Computed values

When Rb2KCaBr5 (space group Immm) is calculated with r2SCAN+SOC, the magnitude of the valence-band spin splitting is 0.00 meV, the valence-band linear Rashba/Dresselhaus spin-splitting coefficient is 0.00 eV Å, the conduction-band spin splitting is 0.00 meV and the spin-splitting parameter α of the conduction band is 0.00 eV Å. We ran r2SCAN+SOC on orthorhombic Pb<sub>2</sub>Cs<sub>2</sub>ICl<sub>5</sub> (space group No. 38) and found that its magnitude of the valence-band spin splitting is 9 meV, its valence-band linear Rashba/Dresselhaus spin-splitting coefficient is 0.41 eV Å, its conduction-band spin splitting is 31 meV and its spin-splitting parameter α of the conduction band is 0.69 eV Å. We ran r2SCAN+SOC on monoclinic W<sub>3</sub>HfCs<sub>2</sub>O<sub>12</sub> (space group No. 5) and found that its magnitude of the valence-band spin splitting is 6 meV, its valence-band linear Rashba/Dresselhaus spin-splitting coefficient is 0.07 eV Å and its conduction-band spin splitting is 180 meV. We ran r2SCAN+SOC on tetragonal lead tin fluoride and found that its magnitude of the valence-band spin splitting is 0.00 meV, its valence-band linear Rashba/Dresselhaus spin-splitting coefficient is 0.00 eV Å, its conduction-band spin splitting is 0.00 meV and its spin-splitting parameter α of the conduction band is 0.00 eV Å. When C6H4Cl2 (space group P21/c) is calculated with r2SCAN+SOC, the magnitude of the valence-band spin splitting is 0.00 meV, the valence-band linear Rashba/Dresselhaus spin-splitting coefficient is 0.00 eV Å, the conduction-band spin splitting is 0.00 meV and the spin-splitting parameter α of the conduction band is 0.00 eV Å. When 2H-molybdenum disulfide is calculated with r2SCAN+SOC, the magnitude of the valence-band spin splitting is 0.00 meV, the valence-band linear Rashba/Dresselhaus spin-splitting coefficient is 0.00 eV Å, the conduction-band spin splitting is 0.00 meV and the spin-splitting parameter α of the conduction band is 0.00 eV Å. We ran r2SCAN+SOC on trigonal Fr<sub>3</sub>Sb<sub>2</sub>Br<sub>9</sub> (space group No. 164) and found that its magnitude of the valence-band spin splitting is 0.00 meV, its valence-band linear Rashba/Dresselhaus spin-splitting coefficient is 0.00 eV Å, its conduction-band spin splitting is 0.00 meV and its spin-splitting parameter α of the conduction band is 0.00 eV Å. We ran r2SCAN+SOC on tetragonal CaNaHCl<sub>2</sub> (space group No. 129) and found that its magnitude of the valence-band spin splitting is 0.00 meV, its valence-band linear Rashba/Dresselhaus spin-splitting coefficient is 0.00 eV Å, its conduction-band spin splitting is 0.00 meV and its spin-splitting parameter α of the conduction band is 0.00 eV Å. We ran r2SCAN+SOC on orthorhombic GaSe<sub>2</sub>H (space group No. 33) and found that its magnitude of the valence-band spin splitting is 0.00 meV, its valence-band linear Rashba/Dresselhaus spin-splitting coefficient is 0.05 eV Å, its conduction-band spin splitting is 0.00 meV and its spin-splitting parameter α of the conduction band is 0.13 eV Å. We ran r2SCAN+SOC on tetragonal MoLa<sub>2</sub>O<sub>6</sub> (space group No. 142) and found that its magnitude of the valence-band spin splitting is 0.00 meV, its valence-band linear Rashba/Dresselhaus spin-splitting coefficient is 0.00 eV Å, its conduction-band spin splitting is 0.00 meV and its spin-splitting parameter α of the conduction band is 0.00 eV Å. We ran r2SCAN+SOC on tetragonal Ba<sub>2</sub>SeS (space group No. 141) and found that its magnitude of the valence-band spin splitting is 0.00 meV, its valence-band linear Rashba/Dresselhaus spin-splitting coefficient is 0.00 eV Å, its conduction-band spin splitting is 0.00 meV and its spin-splitting parameter α of the conduction band is 0.00 eV Å. We ran r2SCAN+SOC on triclinic C<sub>30</sub>H<sub>22</sub>Cl<sub>6</sub>N<sub>6</sub>Pd (space group No. 2) and found that its magnitude of the valence-band spin splitting is 0.00 meV, its valence-band linear Rashba/Dresselhaus spin-splitting coefficient is 0.00 eV Å, its conduction-band spin splitting is 0.00 meV and its spin-splitting parameter α of the conduction band is 0.00 eV Å. We ran r2SCAN+SOC on MgGe(SO4)3 (space group R3c) and found that its magnitude of the valence-band spin splitting is 0.00 meV and its conduction-band spin splitting is 0.00 meV. When monoclinic Sn<sub>2</sub>Rh<sub>2</sub>NbTa (space group No. 6) is calculated with r2SCAN+SOC, the magnitude of the valence-band spin splitting is 6 meV and the conduction-band spin splitting is 0.00 meV. We ran r2SCAN+SOC on monoclinic C<sub>10</sub>H<sub>8</sub>O<sub>6</sub>Pb (space group No. 15) and found that its magnitude of the valence-band spin splitting is 0.00 meV, its valence-band linear Rashba/Dresselhaus spin-splitting coefficient is 0.00 eV Å, its conduction-band spin splitting is 0.00 meV and its spin-splitting parameter α of the conduction band is 0.00 eV Å. When rhombohedral Mg<sub>2</sub>PH (space group No. 166) is calculated with r2SCAN+SOC, the magnitude of the valence-band spin splitting is 0.00 meV, the valence-band linear Rashba/Dresselhaus spin-splitting coefficient is 0.00 eV Å, the conduction-band spin splitting is 0.00 meV and the spin-splitting parameter α of the conduction band is 0.00 eV Å. When cubic KRbTe (space group No. 216) is calculated with r2SCAN+SOC, the magnitude of the valence-band spin splitting is 0.00 meV and the conduction-band spin splitting is 0.00 meV. We ran r2SCAN+SOC on trigonal NpGaSrO<sub>6</sub> (space group No. 163) and found that its magnitude of the valence-band spin splitting is 0.00 meV, its valence-band linear Rashba/Dresselhaus spin-splitting coefficient is 0.00 eV Å, its conduction-band spin splitting is 0.00 meV and its spin-splitting parameter α of the conduction band is 0.00 eV Å. When monoclinic Mg<sub>2</sub>Sr<sub>2</sub>As<sub>3</sub> (space group No. 12) is calculated with r2SCAN+SOC, the magnitude of the valence-band spin splitting is 0.00 meV, the valence-band linear Rashba/Dresselhaus spin-splitting coefficient is 0.00 eV Å, the conduction-band spin splitting is 0.00 meV and the spin-splitting parameter α of the conduction band is 0.00 eV Å. We ran r2SCAN+SOC on rhombohedral Na<sub>2</sub>KAsBr<sub>6</sub> (space group No. 146) and found that its magnitude of the valence-band spin splitting is 72 meV and its conduction-band spin splitting is 71 meV. We ran r2SCAN+SOC on trigonal RhLiRb<sub>2</sub>Br<sub>6</sub> (space group No. 164) and found that its magnitude of the valence-band spin splitting is 0.00 meV, its valence-band linear Rashba/Dresselhaus spin-splitting coefficient is 0.00 eV Å, its conduction-band spin splitting is 0.00 meV and its spin-splitting parameter α of the conduction band is 0.00 eV Å. We ran r2SCAN+SOC on orthorhombic KH<sub>2</sub>SCl (space group No. 51) and found that its magnitude of the valence-band spin splitting is 0.00 meV, its valence-band linear Rashba/Dresselhaus spin-splitting coefficient is 0.00 eV Å, its conduction-band spin splitting is 0.00 meV and its spin-splitting parameter α of the conduction band is 0.00 eV Å. We ran r2SCAN+SOC on monoclinic Ca<sub>5</sub>N<sub>2</sub>Se<sub>2</sub> (space group No. 12) and found that its magnitude of the valence-band spin splitting is 0.00 meV, its valence-band linear Rashba/Dresselhaus spin-splitting coefficient is 0.00 eV Å, its conduction-band spin splitting is 0.00 meV and its spin-splitting parameter α of the conduction band is 0.00 eV Å. When monoclinic PbHBrF<sub>2</sub> (space group No. 11) is calculated with r2SCAN+SOC, the magnitude of the valence-band spin splitting is 0.00 meV, the valence-band linear Rashba/Dresselhaus spin-splitting coefficient is 0.00 eV Å, the conduction-band spin splitting is 0.00 meV and the spin-splitting parameter α of the conduction band is 0.00 eV Å.